Q: What does r²SCAN+rVV10 give for the etch step *RuO3 + *O → RuO4(g) (the Ru is an adatom, and takes O from the terrace) on Ru(0001) with 8.9 O per nm² on its terrace (1.01 nm² cell) (remark: not checked against measurements)?
A: The E_rxn to the isolated products is 4.33 eV, the energy of reaction to the adsorbed products, desorption energy not included is 1.10 eV, the desorption energy (E_des) of the gas-phase product is 3.23 eV, the ΔE_rxn with the product adsorbed in its lowest-energy form found is 0.50 eV and the desorption energy of the gaseous product relative to its most stable adsorbed state found is 3.83 eV.

Task: estimate the transition-state theory on HSE06-D3(BJ)//r²SCAN+rVV10 result for the reaction O-H* + Mo(NtBu)2(NMe2)2 → O-Mo(NtBu)2(NMe2)* + HNMe2 (Mo(NtBu)2(NMe2)2 = bis(tert-butylimido)bis(dimethylamido)molybdenum) at a full inhibitor layer of ethanol (bound by EtOH + OH* → C2H5O* + H2O; 5.4 per nm²) on a-Al2O3 slab with 7.2 surface OH per nm² (1.11 nm² slab cell, gas phase at 10 Pa) (remark: not checked against measurements; a surface atom is drawn up, over an unknown barrier; an unconfirmed saddle; crowded by its periodic images; one patch of a glass that a learned potential made; the slab has a lower form; with estimated vibrations).
Answer: log10[k(250 °C)/s⁻¹] for the adsorbed precursor state reacting -17.5